Computed values

Calculations on TiCu$_9$ [C2/m] with DFT (LDA) yield a density of states within about 0.4 eV of the Fermi level of 0.425 states/eV per atom.
With MS0, we obtain for the neutral boron interstitial in V$_6$IrAu [Pm-3] (32-atom cell) a density of states within about 0.4 eV of the Fermi level of 0.943 states/eV per atom.